{"compound": "amorphous TiO2 with 4.1 OH nm⁻² after the reaction O-H* + MoO2Cl2 → O-MoO2Cl* + HCl", "system": "H2 adsorbed, cell footprint 1.46 nm²", "method": "rev-vdW-DF2//r2SCAN+rVV10", "remark": "not checked against measurements; one patch of a glass that a learned potential made; the precursor's own reaction is doubtful", "molecular adsorption energy (negative if bound) [eV]": -0.04}
{"compound": "asymmetric Σ75 boundary between bcc Mo grains with (3 -4 0) and (2 -11 10) boundary planes, misorientation 52.2°, with an interstitial H atom", "system": "stability rank 66 (of 210 sites, from the most stable down) by ML interatomic potential, 0.67 solute atoms per nm² of area", "method": "r2SCAN + Landauer transport", "remark": "this method missed its lab check on pure metals' clean boundaries", "excess specific resistance relative to the clean boundary [fΩ m²]": 0.015, "specific resistance [fΩ m²]": 0.960, "mean electron reflectance with the (3 -4 0) grain as the incident side [%]": 53.4, "mean electron reflectance with the (2 -11 10) grain as the incident side [%]": 52.7, "G/A (Landauer) [×10¹⁵ S/m²]": 0.5529}
{"compound": "Si", "system": "substitutional Ge adjacent to the Co interstitial, charge +1, spin 1, about C2v symmetry, nucleus: Si with 3 Si at 2.35 to 2.39 Å, 1 Ge at 2.43 Å and 1 Co at 2.44 Å, 2.44 Å from the atom with the most spin, mean of 2 alike", "method": "HSE06", "N↑ − N↓ in the atom's Voronoi cell [electrons]": 0.031, "integrated s spin density inside the atomic PAW sphere [electrons]": 0.002, "p-orbital spin population in the atom's PAW sphere [electrons]": 0.018, "d contribution to the site's PAW-sphere spin magnetisation [electrons]": -0.003}
{"compound": "tetragonal (P42/nmc) HfO2 with Ba on 3.12% of the cation sites and compensating vacancies on 1.56% of the O sites", "system": "clamped to the polar phase's (111) plane at +1% biaxial strain, in its own lowest orientation, one quasi-random Hf31BaO63 cell", "method": "PBEsol", "remark": "the same calculation in r2SCAN+rVV10 missed its lab check; the tetragonal cell is distorted, and is tetragonal only on average", "average low-frequency dielectric constant at constant strain": 34.0, "static permittivity normal to the film at fixed strain, with its fourfold axis at about 55° to the film's normal": 28.6, "smallest eigenvalue of the static εr tensor at zero strain change": 28.0, "second-largest principal static permittivity at constant strain": 30.2, "ε_max^S (static, largest principal value)": 44.0}